{"compound": "α-PtO2", "space_group": "P-3m1", "system": "sheet, 4 layers", "method": "PBE+D3(BJ)", "cleavage energy [J m-2]": 0.5}
{"compound": "NaLiCu2Hf4Se10", "space_group": "Amm2", "method": "DFT-HSE06", "computed electronic band gap [eV]": 1.2}
{"compound": "As4Si3", "space_group": "P-43m, no. 215", "method": "DFT-r2SCAN", "K0 [GPa]": 66}
{"compound": "Ir2Ru", "space_group": "P-3m1, no. 164", "method": "PET-OMat-S (machine-learned potential)", "volume per atom [Å³/atom]": 14}
{"compound": "Hf2ZrCN2", "space_group": "P-3m1", "method": "AM05", "electronic DOS in a window of about ±0.4 eV centered on the Fermi energy [states/eV per atom]": 0.284}
{"compound": "MgMn6Ge6", "space_group": "P6/mmm", "method": "PET-OMat-S (machine-learned potential)", "ΔEf [eV per atom]": -0.2}
{"compound": "ZrSnS4", "space_group": "P2/m", "system": "sheet, 3 layers", "method": "DFT-HSE06", "computed minimum vertical band gap [eV]": 1.714}
{"compound": "CSi", "space_group": "R-3m, no. 166", "system": "(11-20) face, t_film = 9.2 Å", "method": "DFT (LDA)", "surface energy γ [J m-2]": 2.8, "lab value": "CSi (phase not stated): mean surface energy = 2.8 J/m² (ceramic)"}
{"compound": "GaP", "method": "PBE+D3(BJ)", "polycrystalline longitudinal sound velocity [km/s]": 6.149, "speed of sound (shear waves, polycrystal) [km/s]": 3.523, "Debye temperature ΘD from the average sound velocity [K]": 424.7, "lab value": "longitudinal speed of sound = 6.32 km/s (298 K), transverse speed of sound = 3.75 km/s, Debye temperature = 446 K (sphalerite)"}
{"compound": "Al7Si", "space_group": "P4/mmm, no. 123", "system": "Cd atom occupying a Si lattice site, 1 out of 8", "method": "DFT-PBEsol", "electronic DOS in a window of about ±0.4 eV centered on the Fermi energy [states/eV per atom]": 0.407}
{"compound": "Ba3Zr2TiO9", "space_group": "P-3m1", "method": "DFT-PBE", "mean high-frequency relative permittivity": 5.359, "static refractive index n(0) averaged over directions": 2.315, "ne − no": -0.003}
{"compound": "Hf5N6Zr", "space_group": "P-6m2, no. 187", "system": "W atom occupying a Hf lattice site (site 3 of 3), W doping level: 20%", "method": "LDA (VWN)", "electronic DOS in a window of about ±0.4 eV centered on the Fermi energy [states/eV per atom]": 0.353}
{"compound": "Li2CrO3", "space_group": "Cc", "system": "(010) surface, 12.7 Å film", "method": "PET-OMat-S (machine-learned potential)", "surface energy γ [J m-2]": 0.8}
{"compound": "PtPdTe4", "space_group": "P-3m1", "method": "DFT-PBE", "electronic DOS in a window of about ±0.4 eV centered on the Fermi energy [states/eV per atom]": 0.429}
{"compound": "Nb2Ta3", "space_group": "C2/m, no. 12", "system": "Pb atom occupying a Ta lattice site (site 2 of 2), 1 out of 15", "method": "DFT-PBEsol", "electronic DOS in a window of about ±0.4 eV centered on the Fermi energy [states/eV per atom]": 1.049}
{"compound": "OSZr", "space_group": "P3m1, no. 156", "system": "ultrathin sheet, N = 3 layers", "method": "DFT (LDA)", "remark": "doubtful", "workfunction [eV]": 3.5}
{"compound": "Si", "system": "(001) face, film thickness: 8.2 Å, termination: H", "method": "DFT-HSE06", "ionization potential [eV]": 5.6}
{"compound": "TiS", "space_group": "P-6m2", "system": "(11-20) surface, 8.2 Å film", "method": "DFT (LDA)", "surface energy γ [J m-2]": 2.2}
{"compound": "O5TaV", "space_group": "P21/m, no. 11", "system": "(010) face, t_film = 9.4 Å", "method": "DFT-PBE", "E_vac − E_CBM [eV]": 5.2}
{"compound": "BrClO2V2", "space_group": "Pmm2, no. 25", "method": "LDA+U", "net magnetic moment μ [μB per atom]": 0.7}
{"compound": "AlCdIn2Ni4Zr2", "space_group": "Amm2, no. 38", "method": "DFT-PBE", "remark": "doubtful: it includes the strain energy of another functional's geometry", "enthalpy of mixing ΔH_mix from the Cmmm end members CdZrNi2In and AlZrNi2In [meV/atom]": 2.441}
{"compound": "MoNbSi6Ta", "space_group": "P2, no. 3", "method": "DFT-r2SCAN", "electronic DOS in a window of about ±0.4 eV centered on the Fermi energy [states/eV per atom]": 0.294}
{"compound": "SiO2", "space_group": "C2221", "system": "(110) surface, 13.1 Å film", "method": "DFT-r2SCAN", "surface energy γ [J m-2]": 1.9, "lab value": "SiO2 (amorphous): mean surface energy = 0.27 J/m² (surface enthalpy)"}
{"compound": "NZr", "space_group": "P63/mmc, no. 194", "system": "neutral Zr vacancy, N-rich environment, 36 atoms per supercell", "method": "DFT-r2SCAN", "defect formation energy [eV]": 0.3}